Simulation summary

formula; space group; system; method; remark; result
I2 on the Ni/Si-terminated (111) surface of NiSi at an initial O coverage of 13.0 atoms nm⁻²; -; supercell area of 1.16 nm²; rev-vdW-DF2; "the surface itself rearranges; the layer rearranges into a lower form than its reference; an adsorbed state may be short-lived; the layer has a lower arrangement that the search missed; may include a further rebuilding of the surface"; "nearest-neighbour I_ads–Ni_surf distance 2.72 Å; internal I-I bond length of the adsorbate 2.73 Å"
an extra N atom in amorphous W64B20N16; -; mean over cells, without zero-point energy; RPBE on rescaled r2SCAN geometries; "not checked against measurements; a site's energy may be too low, if the glass itself settled; a most stable site has a host atom moved to another place, and a lower one may have been missed; a cell of the glass isn't fully settled; the settled glass's own saddles weren't calculated, which makes the barrier unsure; exchange with the host's own atoms wasn't searched, and may be easier; for H in metallic glasses such barriers are mostly above the measured ones; a learned potential made the glass"; diffusion barrier 2.31 eV
TiSi; Pnma; Li diffusion via vacancies, substituting for Si, with an Si vacancy partner, cell setting b < c < a; optB86b-vdW on r2SCAN geometries; "not checked against measurements; activation energies built on it missed their lab check"; "energy barrier for migration parallel to [010] 2.31 eV; upper limit of the migration energy within the (001) plane 2.76 eV; upper bound on the barrier to 3D long-range migration, Em 2.87 eV; highest transition-state energy among the impurity hops, referenced to the ground-state impurity–vacancy complex 2.31 eV"
non-crystalline In–Ga–Zn oxide with [In]:[Ga]:[Zn] = 1:4:1; -; "O atom (bonded to 1 In and 2 Ga; 3.49 Å from the defect) (the lower in coupling of 2 such) at interstitial H (charge -1; as a hydroxyl; nearest metals Ga at 2.3 Å, Ga at 2.5 Å, Ga at 2.5 Å, Ga at 2.9 Å and In at 3.3 Å)"; HSE06 on r2SCAN geometries; "such values missed their lab check; a learned potential made the glass; metals trap two of the electrons, and in HSE06 such forms are almost never as stable as charge +1; includes a lasting rearrangement of the glass"; ¹⁷O quadrupole coupling constant (C_Q) 4.77 MHz
gaseous As(SiH3)3; -; name: tris(silyl)arsine; binary-encounter-Bethe (BEB) theory on G0W0 levels//ωB97X-D3(BJ); not checked against measurements; "total electron-impact ionization cross section at 70 eV 18.3 Å²; total electron-impact ionization cross section at 100 eV 16.7 Å²; total electron-impact ionization cross section at 200 eV 12.1 Å²; total electron-impact ionization cross section at 500 eV 6.63 Å²; total electron-impact ionization cross section at 1000 eV 3.90 Å²"
gas-phase ligand-exchange intermediate (reactants MoHCl3 + AlH3, products MoH2Cl2 + AlH2Cl); -; spin multiplicity 3, containing both old and new bonds; ωB97X-D3(BJ); -; "r(Mo–Cl) of the scissile bond 2.39 Å; Mayer bond order of the reaction's scissile Mo–Cl bond 0.66; r(Al–H) of the scissile bond 1.70 Å; Mayer bond order of the reaction's scissile Al–H bond 0.44; molybdenum–hydrogen distance for the bond that the reaction forms 1.81 Å; Mayer bond order of the Mo–H bond formed in the reaction 0.48"
polar orthorhombic (Pca21) ZrO2 with Ba on 6.25% of the cation sites and Nb on 12.5% of the cation sites; -; cell and ions relaxed to zero stress, single Zr26Nb4Ba2O64 SQS cell; r²SCAN; -; "mean static dielectric constant at fixed strain 30.6; long-axis (a) static dielectric constant, strain-clamped 25.9; static dielectric constant along b at fixed strain 33.9; static dielectric tensor component ε33 at fixed strain, with 3 along the polar axis c 31.9"
amorphous GeSe; -; one Ar atom, at one cell's bottleneck, centred 2.47 Å from the nearest atom of the undisturbed glass, closest contact Ar to Se 3.08 Å; transition-state theory on r2SCAN+rVV10; "not checked against measurements; a learned potential made the glass; bonds of the glass change; what the saddle joins is unconfirmed; the barrier is only a lower bound for its path; a lower path may be missing; uncertain by an order of magnitude or more; a real film may be far more permeable"; "cell-specific log10 permeability (mol/(m s Pa), dilute gas, T = 25 °C) -45.2; cell-specific log10 permeability (mol/(m s Pa), dilute gas, T = 200 °C) -33.7; cell-specific log10 permeability (mol/(m s Pa), dilute gas, T = 400 °C) -27.8"
C on O's site with added H near the interface of amorphous Al2O3 on β-Ga2O3(-201); -; 0.8 Å into β-Ga2O3 from interface 1; HSE; "one site in one model; not checked against measurements"; binding energy (positive if bound) relative to interstitial H 4.3 Å into the β-Ga2O3 (Fermi level at the CBM of β-Ga2O3) 2.55 eV
O vacancy with added H and F near the interface of GeO2 on Ge(001); -; at a depth of 0.4 Å in amorphous GeO2 from interface 1; r²SCAN; "one site in one model; not checked against measurements"; "passivation energy relative to molecular H2 and F2, EF at Ge mid-gap, negative when exothermic -4.07 eV; passivation reaction energy (negative if exothermic) from HF (Fermi level at mid-gap of Ge) -1.25 eV"
initial complex of Pt(CH3)Cl(CO)2 with Al(CH3)3 on the gas-phase ligand-exchange pathway to Pt(CH3)2(CO)2 + Al(CH3)2Cl; -; multiplicity: singlet; ωB97M-V//ωB97X-D3(BJ); not checked against measurements; 298 K enthalpy referenced to the isolated reactants -55.8 kJ/mol
arsenic vacancy (V_As) close to the interface of indium-terminated InAs(001) with HfO2; -; 8.1 Å from interface 1 toward the InAs bulk, top cation-terminated (001) InAs/HfO2 boundary, bonds to 4 In; HSE; "one site in one model; one charge is only metastable; this method missed its lab check"; "(0/-1) charge transition level above the VBM of amorphous HfO2 3.13 eV; (0/-1) charge transition level below the CBM of amorphous HfO2 2.42 eV; Fermi level position above the InAs VBM where the stable charge state changes between -1 and -2 1.18 eV; thermodynamic transition level (-1/-2), energy below the conduction band edge of InAs -0.94 eV; (-1/-2) charge transition level above the VBM of amorphous HfO2 3.74 eV; (-1/-2) charge transition level below the CBM of amorphous HfO2 1.81 eV"
reaction Co(acac)3* → Co(CH3C(O)CC(CH3)O)(acac)2* + H* on Co/Si-terminated CoSi2(110); -; acac: acetylacetonate; RPBE//rev-vdW-DF2; the reactant is unbound in this method, so this means little; energy barrier for the surface reaction from the adsorbed initial state 0.96 eV
SiO2 on Si0.75Ge0.25(001) strained to the silicon lattice; -; Si dangling bond (backed by two Si and one Ge, a model of the Pb1 centre) near the interface, 1.0 Å into the Si0.75Ge0.25 from interface 1, total charge 0, reaction: Si-H + NH3 → Si-NH2 + H2; r2SCAN+rVV10; "one path at one site in one model; the bonds that change differ from those named; an end point may not be fully relaxed; not checked against measurements"; "forward barrier height 1.86 eV; reverse barrier 1.71 eV; energy of reaction (final minus initial state) 0.15 eV"
TaSi2; P6_222; H trapped at a vacancy of Si, H with 2 Ta and 2 Si neighbors; r²SCAN; rough, from a coarse k-mesh; relaxation volume -0.8 Å3
HCOOH* decomposition into HCO* and OH* on the Ru(0001) surface carrying 0.6 cymene per nm²; -; 1.59 nm² cell, cymene: p-cymene; RPBE//rev-vdW-DF2; -; energy barrier for the surface reaction from the adsorbed initial state 0.59 eV